Simulation summary

Ag3PSe4 [Pmn21] by DFT-HSE06 => Nv*K* for holes (HSE06) 3.1, smallest eigenvalue of the HSE06 hole effective mass tensor 0.58 mₑ, mh* in the heaviest direction (HSE06) 4.95 mₑ, minimum same-k energy spacing between the topmost valence band and the next near the valence band maximum in HSE06 0.00 eV, assured hole Fermi surface complexity factor (HSE06) 3.1, assured hole density-of-states effective mass (HSE06) 2.30 mₑ
scheelite strontium tungstate by DFT-HSE06 => Nv*K* for holes (HSE06) 1.0, smallest eigenvalue of the HSE06 hole effective mass tensor 2.80 mₑ, mh* in the heaviest direction (HSE06) 10.12 mₑ, minimum same-k energy spacing between the topmost valence band and the next near the valence band maximum in HSE06 0.03 eV, assured hole Fermi surface complexity factor (HSE06) 1.0, assured hole density-of-states effective mass (HSE06) 3.12 mₑ
ZnBe2Te3 [Cc] by DFT-HSE06 => Nv*K* for holes (HSE06) 1.6, smallest eigenvalue of the HSE06 hole effective mass tensor 0.39 mₑ, mh* in the heaviest direction (HSE06) 0.46 mₑ, minimum same-k energy spacing between the topmost valence band and the next near the valence band maximum in HSE06 0.01 eV, assured hole Fermi surface complexity factor (HSE06) 1.6, assured hole density-of-states effective mass (HSE06) 0.60 mₑ
Cd2OS [I-42d] by DFT-HSE06 => Nv*K* for holes (HSE06) 1.4, smallest eigenvalue of the HSE06 hole effective mass tensor 0.52 mₑ, mh* in the heaviest direction (HSE06) 1.82 mₑ, minimum same-k energy spacing between the topmost valence band and the next near the valence band maximum in HSE06 0.13 eV, assured hole Fermi surface complexity factor (HSE06) 1.4, assured hole density-of-states effective mass (HSE06) 1.26 mₑ
MgCdO2 [R-3m] by DFT-HSE06 => Nv*K* for holes (HSE06) 21.1, smallest eigenvalue of the HSE06 hole effective mass tensor 0.72 mₑ, mh* in the heaviest direction (HSE06) 1.97 mₑ, minimum same-k energy spacing between the topmost valence band and the next near the valence band maximum in HSE06 0.00 eV, assured hole Fermi surface complexity factor (HSE06) 5.6, assured hole density-of-states effective mass (HSE06) 5.06 mₑ
orthorhombic calcium scandate [Cmce] by DFT-HSE06 => Nv*K* for holes (HSE06) 4.6, smallest eigenvalue of the HSE06 hole effective mass tensor 0.72 mₑ, minimum same-k energy spacing between the topmost valence band and the next near the valence band maximum in HSE06 0.06 eV, assured hole Fermi surface complexity factor (HSE06) 3.1, assured hole density-of-states effective mass (HSE06) 3.80 mₑ
rhombohedral HgGa2Se2 [R-3m] by DFT-HSE06 => Nv*K* for holes (HSE06) 4.3, smallest eigenvalue of the HSE06 hole effective mass tensor 0.14 mₑ, mh* in the heaviest direction (HSE06) 2.64 mₑ, minimum same-k energy spacing between the topmost valence band and the next near the valence band maximum in HSE06 1.04 eV, assured hole Fermi surface complexity factor (HSE06) 4.3, assured hole density-of-states effective mass (HSE06) 1.00 mₑ
tetragonal Zn2OSe [I-42d] by DFT-HSE06 => Nv*K* for holes (HSE06) 3.8, smallest eigenvalue of the HSE06 hole effective mass tensor 1.00 mₑ, mh* in the heaviest direction (HSE06) 5.07 mₑ, minimum same-k energy spacing between the topmost valence band and the next near the valence band maximum in HSE06 0.30 eV, assured hole Fermi surface complexity factor (HSE06) 3.8, assured hole density-of-states effective mass (HSE06) 5.21 mₑ
rhombohedral ZnGa4As4S [R3m] by DFT-HSE06 => Nv*K* for holes (HSE06) 1.6, smallest eigenvalue of the HSE06 hole effective mass tensor 0.23 mₑ, mh* in the heaviest direction (HSE06) 15.48 mₑ, minimum same-k energy spacing between the topmost valence band and the next near the valence band maximum in HSE06 0.17 eV, assured hole Fermi surface complexity factor (HSE06) 1.6, assured hole density-of-states effective mass (HSE06) 0.46 mₑ
chalcopyrite silver aluminium sulfide [I-42d] by DFT-HSE06 => Nv*K* for holes (HSE06) 5.1, smallest eigenvalue of the HSE06 hole effective mass tensor 1.71 mₑ, mh* in the heaviest direction (HSE06) 2.85 mₑ, minimum same-k energy spacing between the topmost valence band and the next near the valence band maximum in HSE06 0.25 eV, assured hole Fermi surface complexity factor (HSE06) 1.2, assured hole density-of-states effective mass (HSE06) 2.22 mₑ
cubic Cu6SnWSe8 [F-43m] by DFT-HSE06 => Nv*K* for holes (HSE06) 1.8, smallest eigenvalue of the HSE06 hole effective mass tensor 0.92 mₑ, mh* in the heaviest direction (HSE06) 0.92 mₑ, minimum same-k energy spacing between the topmost valence band and the next near the valence band maximum in HSE06 0.00 eV, assured hole Fermi surface complexity factor (HSE06) 1.8, assured hole density-of-states effective mass (HSE06) 1.36 mₑ
monoclinic Sr3Ga2As4 [C2/c] by DFT-HSE06 => Nv*K* for holes (HSE06) 1.2, smallest eigenvalue of the HSE06 hole effective mass tensor 0.16 mₑ, mh* in the heaviest direction (HSE06) 0.60 mₑ, minimum same-k energy spacing between the topmost valence band and the next near the valence band maximum in HSE06 0.35 eV, assured hole Fermi surface complexity factor (HSE06) 1.2, assured hole density-of-states effective mass (HSE06) 0.35 mₑ
monoclinic CaAgInSe3 [Cm] by DFT-HSE06 => Nv*K* for holes (HSE06) 7.0, smallest eigenvalue of the HSE06 hole effective mass tensor 0.27 mₑ, mh* in the heaviest direction (HSE06) 27.66 mₑ, minimum same-k energy spacing between the topmost valence band and the next near the valence band maximum in HSE06 0.39 eV, assured hole Fermi surface complexity factor (HSE06) 5.0, assured hole density-of-states effective mass (HSE06) 2.11 mₑ
trigonal AlGeP [P3m1] by DFT-HSE06 => Nv*K* for holes (HSE06) 2.0, smallest eigenvalue of the HSE06 hole effective mass tensor 0.20 mₑ, mh* in the heaviest direction (HSE06) 6.42 mₑ, minimum same-k energy spacing between the topmost valence band and the next near the valence band maximum in HSE06 0.17 eV, assured hole Fermi surface complexity factor (HSE06) 2.0, assured hole density-of-states effective mass (HSE06) 0.46 mₑ
tetragonal Zn2GeS4 [I-4] by DFT-HSE06 => Nv*K* for holes (HSE06) 1.8, smallest eigenvalue of the HSE06 hole effective mass tensor 0.82 mₑ, mh* in the heaviest direction (HSE06) 1.07 mₑ, minimum same-k energy spacing between the topmost valence band and the next near the valence band maximum in HSE06 0.04 eV, assured hole Fermi surface complexity factor (HSE06) 1.8, assured hole density-of-states effective mass (HSE06) 1.33 mₑ
tetragonal ordered PbZr0.5Ti0.5O3 [P4mm] by DFT-HSE06 => Nv*K* for holes (HSE06) 2.0, smallest eigenvalue of the HSE06 hole effective mass tensor 0.49 mₑ, mh* in the heaviest direction (HSE06) 1.10 mₑ, minimum same-k energy spacing between the topmost valence band and the next near the valence band maximum in HSE06 0.01 eV, assured hole Fermi surface complexity factor (HSE06) 2.0, assured hole density-of-states effective mass (HSE06) 0.97 mₑ
monoclinic ordered Ga0.25Al0.75N [Pm] by DFT-HSE06 => Nv*K* for holes (HSE06) 1.7, smallest eigenvalue of the HSE06 hole effective mass tensor 1.45 mₑ, mh* in the heaviest direction (HSE06) 3.18 mₑ, minimum same-k energy spacing between the topmost valence band and the next near the valence band maximum in HSE06 0.01 eV, assured hole Fermi surface complexity factor (HSE06) 1.7, assured hole density-of-states effective mass (HSE06) 2.50 mₑ
orthorhombic La3BiO7 [Cmcm] by DFT-HSE06 => Nv*K* for holes (HSE06) 1.4, smallest eigenvalue of the HSE06 hole effective mass tensor 1.21 mₑ, mh* in the heaviest direction (HSE06) 7.64 mₑ, minimum same-k energy spacing between the topmost valence band and the next near the valence band maximum in HSE06 0.00 eV, assured hole Fermi surface complexity factor (HSE06) 1.4, assured hole density-of-states effective mass (HSE06) 3.02 mₑ
tetragonal AgAl3As2Te2 [P-4m2] by DFT-HSE06 => Nv*K* for holes (HSE06) 2.3, smallest eigenvalue of the HSE06 hole effective mass tensor 0.47 mₑ, mh* in the heaviest direction (HSE06) 3.44 mₑ, minimum same-k energy spacing between the topmost valence band and the next near the valence band maximum in HSE06 0.13 eV, assured hole Fermi surface complexity factor (HSE06) 0.8, assured hole density-of-states effective mass (HSE06) 0.54 mₑ
GaSiTe [R-3m] by DFT-HSE06 => Nv*K* for holes (HSE06) 1.4, smallest eigenvalue of the HSE06 hole effective mass tensor 0.13 mₑ, mh* in the heaviest direction (HSE06) 0.63 mₑ, minimum same-k energy spacing between the topmost valence band and the next near the valence band maximum in HSE06 0.54 eV, assured hole Fermi surface complexity factor (HSE06) 1.4, assured hole density-of-states effective mass (HSE06) 0.34 mₑ
orthorhombic Zn2BeO3 [Imm2] by DFT-HSE06 => Nv*K* for holes (HSE06) 2.2, smallest eigenvalue of the HSE06 hole effective mass tensor 0.53 mₑ, mh* in the heaviest direction (HSE06) 11.22 mₑ, minimum same-k energy spacing between the topmost valence band and the next near the valence band maximum in HSE06 0.19 eV, assured hole Fermi surface complexity factor (HSE06) 2.2, assured hole density-of-states effective mass (HSE06) 2.01 mₑ
tetragonal Ga2SbS4 [P4/nnc] by DFT-HSE06 => Nv*K* for holes (HSE06) 1.8, smallest eigenvalue of the HSE06 hole effective mass tensor 2.08 mₑ, mh* in the heaviest direction (HSE06) 3.85 mₑ, minimum same-k energy spacing between the topmost valence band and the next near the valence band maximum in HSE06 0.00 eV, assured hole Fermi surface complexity factor (HSE06) 1.7, assured hole density-of-states effective mass (HSE06) 3.48 mₑ
orthorhombic ordered Ba0.5Ca0.5TiO3 [Pmm2] by DFT-HSE06 => Nv*K* for holes (HSE06) 2.5, smallest eigenvalue of the HSE06 hole effective mass tensor 0.95 mₑ, mh* in the heaviest direction (HSE06) 41.06 mₑ, minimum same-k energy spacing between the topmost valence band and the next near the valence band maximum in HSE06 0.23 eV, assured hole Fermi surface complexity factor (HSE06) 1.9, assured hole density-of-states effective mass (HSE06) 1.99 mₑ
orthorhombic MgSc2O4 [Cmce] by DFT-HSE06 => Nv*K* for holes (HSE06) 2.9, smallest eigenvalue of the HSE06 hole effective mass tensor 0.84 mₑ, mh* in the heaviest direction (HSE06) 35.07 mₑ, minimum same-k energy spacing between the topmost valence band and the next near the valence band maximum in HSE06 0.31 eV, assured hole Fermi surface complexity factor (HSE06) 1.9, assured hole density-of-states effective mass (HSE06) 2.77 mₑ